Computed values

When Mn replacing Si at the Σ = 5 (310)[001] symmetrical tilt grain boundary in C1 (fluorite) CoSi2 (areal solute density 1.12 atoms/nm²) is calculated with RPBE (remark: not checked against measurements; a lower structure may exist), the ΔE_seg, most stable site, referenced to the like site in bulk CoSi2 (negative for binding) is -0.59 eV.